{"formula": "gaseous IrO2I", "case": "name: iododioxoiridium", "xc": "PBE0-D3(BJ)//ωB97X-D3(BJ)", "remark": "not checked against measurements; probably a little low, as the bonds to iodine come out too short", "vertical electron affinity [eV]": 2.18, "anion vertical detachment energy [eV]": 2.87}
{"formula": "gaseous CFCl", "case": "name: chlorofluoromethylene", "xc": "r2SCAN-D4//ωB97X-D3(BJ)", "remark": "not checked against measurements", "vertical electron affinity [eV]": 0.70, "anion vertical detachment energy [eV]": 1.70}
{"formula": "gaseous TaCl4I", "case": "name: tetrachloroiodotantalum", "xc": "B2GP-PLYP-D3(BJ)//ωB97X-D3(BJ)", "remark": "not checked against measurements; probably a little low, as the bonds to iodine come out too short", "vertical electron affinity [eV]": 2.26, "anion vertical detachment energy [eV]": 2.78}
{"formula": "gaseous PhCHO", "case": "name: benzaldehyde", "xc": "r2SCAN-D4//ωB97X-D3(BJ)", "remark": "not checked against measurements", "vertical electron affinity [eV]": 0.32, "anion vertical detachment energy [eV]": 0.74}
{"formula": "gaseous WCl5(OH2)", "case": "name: aquapentachlorotungsten", "xc": "ωB97M-V//ωB97X-D3(BJ)", "remark": "not checked against measurements", "vertical electron affinity [eV]": 3.20, "adiabatic electron affinity [eV]": 3.53, "anion vertical detachment energy [eV]": 3.82}
{"formula": "gaseous GaMeI2", "case": "name: diiodo(methyl)gallium", "xc": "ωB97M-V//ωB97X-D3(BJ)", "remark": "not checked against measurements; probably a little low, as the bonds to iodine come out too short", "vertical electron affinity [eV]": 0.08, "anion vertical detachment energy [eV]": 2.46}
{"formula": "gaseous NiCpH", "case": "name: (cyclopentadienyl)hydridonickel", "xc": "PBE0-D3(BJ)//ωB97X-D3(BJ)", "remark": "not checked against measurements; the double hybrid and the other functionals disagree", "vertical electron affinity [eV]": 0.93, "adiabatic electron affinity [eV]": 1.16}
{"formula": "gaseous SnClI", "case": "name: chloroiodotin", "xc": "r2SCAN-D4//ωB97X-D3(BJ)", "remark": "not checked against measurements; probably a little low, as the bonds to iodine come out too short", "vertical electron affinity [eV]": 1.54, "anion vertical detachment energy [eV]": 1.85}
{"formula": "gaseous Cl2", "case": "name: chlorine", "xc": "PBE0-D3(BJ)//ωB97X-D3(BJ)", "remark": "not checked against measurements", "vertical electron affinity [eV]": 0.83, "anion vertical detachment energy [eV]": 4.22}
{"formula": "gaseous Mo(NtBu)(NMe2)", "case": "name: (tert-butylimido)(dimethylamido)molybdenum", "xc": "r2SCAN-D4//ωB97X-D3(BJ)", "remark": "not checked against measurements", "vertical electron affinity [eV]": 0.42, "adiabatic electron affinity [eV]": 0.50, "anion vertical detachment energy [eV]": 0.48}
{"formula": "gaseous Mo(MeCp)(CO)2", "case": "name: dicarbonyl(methylcyclopentadienyl)molybdenum", "xc": "PBE0-D3(BJ)//ωB97X-D3(BJ)", "remark": "not checked against measurements", "vertical electron affinity [eV]": 1.33, "adiabatic electron affinity [eV]": 1.56, "anion vertical detachment energy [eV]": 1.85}
{"formula": "gaseous IrOCl2", "case": "name: dichlorooxoiridium", "xc": "ωB97M-V//ωB97X-D3(BJ)", "remark": "not checked against measurements; includes a large, rough spin-orbit shift", "vertical electron affinity [eV]": 2.62}
{"formula": "gaseous COI2", "case": "name: diiodooxocarbon", "xc": "CCSD(T)//ωB97X-D3(BJ)", "remark": "not checked against measurements", "vertical electron affinity [eV]": 0.91, "adiabatic electron affinity [eV]": 2.39, "anion vertical detachment energy [eV]": 3.40}
{"formula": "gaseous LaI2", "case": "name: lanthanum diiodide", "xc": "B2GP-PLYP-D3(BJ)//ωB97X-D3(BJ)", "remark": "not checked against measurements; probably a little low, as the bonds to iodine come out too short", "vertical electron affinity [eV]": 1.26, "anion vertical detachment energy [eV]": 1.56}
{"formula": "gaseous MoCl5(OH)", "case": "name: pentachloro(hydroxo)molybdenum", "xc": "ωB97M-V//ωB97X-D3(BJ)", "remark": "not checked against measurements; far from the other functionals", "vertical electron affinity [eV]": 4.62, "adiabatic electron affinity [eV]": 4.93, "anion vertical detachment energy [eV]": 5.08}
{"formula": "gaseous RuF", "case": "name: ruthenium monofluoride", "xc": "PBE0-D3(BJ)//ωB97X-D3(BJ)", "remark": "not checked against measurements; includes a large, rough spin-orbit shift; not a one-electron transition, so may not be a spectrum's first strong band", "vertical electron affinity [eV]": 1.20, "anion vertical detachment energy [eV]": 1.33}
{"formula": "gaseous Mn(EtCp)2", "case": "name: bis(ethylcyclopentadienyl)manganese", "xc": "PBE0-D3(BJ)//ωB97X-D3(BJ)", "remark": "not checked against measurements; a ground state's spin is unsure", "vertical electron affinity [eV]": 0.16}
{"formula": "gaseous Mo(CO)2(NO)", "case": "name: dicarbonyl(nitrosyl)molybdenum", "xc": "B2GP-PLYP-D3(BJ)//ωB97X-D3(BJ)", "remark": "not checked against measurements; spin-contaminated; an electronic state is unsure; lacks the spin-orbit correction", "vertical electron affinity [eV]": 1.21}
{"formula": "gaseous Mo(O)Et", "case": "name: ethyloxomolybdenum", "xc": "B2GP-PLYP-D3(BJ)//ωB97X-D3(BJ)", "remark": "not checked against measurements; spin-contaminated", "vertical electron affinity [eV]": 0.53}
{"formula": "gaseous MoO2I", "case": "name: iododioxomolybdenum", "xc": "r2SCAN-D4//ωB97X-D3(BJ)", "remark": "not checked against measurements; probably a little low, as the bonds to iodine come out too short", "vertical electron affinity [eV]": 2.07, "anion vertical detachment energy [eV]": 2.73}
{"formula": "gaseous Mo(PhEt)(CO)", "case": "name: carbonyl(ethylbenzene)molybdenum", "xc": "B2GP-PLYP-D3(BJ)//ωB97X-D3(BJ)", "remark": "not checked against measurements; an electronic state is unsure", "vertical electron affinity [eV]": 0.57}
{"formula": "gaseous TeI", "case": "name: tellurium monoiodide", "xc": "PBE0-D3(BJ)//ωB97X-D3(BJ)", "remark": "not checked against measurements; probably a little low, as the bonds to iodine come out too short", "vertical electron affinity [eV]": 2.17, "anion vertical detachment energy [eV]": 2.29}
{"formula": "gaseous W(PH3)", "case": "name: (phosphine)tungsten", "xc": "CCSD(T)//ωB97X-D3(BJ)", "remark": "not checked against measurements; a ground state's spin is unsure; the neutral has a lower form", "vertical electron affinity [eV]": 0.41, "adiabatic electron affinity (the anion is rearranged) [eV]": 2.14}
{"formula": "gaseous AsOI2", "case": "name: diiodooxoarsenic", "xc": "PBE0-D3(BJ)//ωB97X-D3(BJ)", "remark": "not checked against measurements; probably a little low, as the bonds to iodine come out too short", "vertical electron affinity [eV]": 3.44, "anion vertical detachment energy [eV]": 4.11}
{"formula": "gaseous FeCl2(CO)4", "case": "name: tetracarbonyldichloroiron", "xc": "B2GP-PLYP-D3(BJ)//ωB97X-D3(BJ)", "remark": "not checked against measurements; spin-contaminated", "vertical electron affinity [eV]": 1.67}
{"formula": "gaseous NiI", "case": "name: nickel monoiodide", "xc": "r2SCAN-D4//ωB97X-D3(BJ)", "remark": "not checked against measurements; probably a little low, as the bonds to iodine come out too short", "vertical electron affinity [eV]": 1.58}
{"formula": "gaseous FeBr(CO)3", "case": "name: bromotricarbonyliron", "xc": "ωB97M-V//ωB97X-D3(BJ)", "remark": "not checked against measurements; a ground state's spin is unsure; spin-contaminated", "vertical electron affinity [eV]": 1.29}
{"formula": "gaseous WI5", "case": "name: tungsten pentaiodide", "xc": "CCSD(T)//ωB97X-D3(BJ)", "remark": "not checked against measurements; probably a little low, as the bonds to iodine come out too short", "vertical electron affinity [eV]": 3.05, "anion vertical detachment energy [eV]": 3.44}
{"formula": "gaseous CBr3I", "case": "name: tribromoiodomethane", "xc": "ωB97M-V//ωB97X-D3(BJ)", "remark": "not checked against measurements", "vertical electron affinity [eV]": 0.90, "adiabatic electron affinity [eV]": 1.81, "anion vertical detachment energy [eV]": 2.82}
{"formula": "gaseous GeF2I2", "case": "name: difluorodiiodogermane", "xc": "ωB97M-V//ωB97X-D3(BJ)", "remark": "not checked against measurements; probably a little low, as the bonds to iodine come out too short", "vertical electron affinity [eV]": 1.08, "anion vertical detachment energy [eV]": 3.43}
{"formula": "gaseous CoI(CO)3", "case": "name: tricarbonyliodocobalt", "xc": "r2SCAN-D4//ωB97X-D3(BJ)", "remark": "not checked against measurements; the double hybrid and the other functionals disagree; a ground state's spin is unsure; probably a little low, as the bonds to iodine come out too short", "vertical electron affinity [eV]": 1.80}
{"formula": "gaseous MgO", "case": "name: magnesium monoxide", "xc": "ωB97M-V//ωB97X-D3(BJ)", "remark": "not checked against measurements; spin-contaminated; not a one-electron transition, so may not be a spectrum's first strong band", "vertical electron affinity [eV]": 1.63}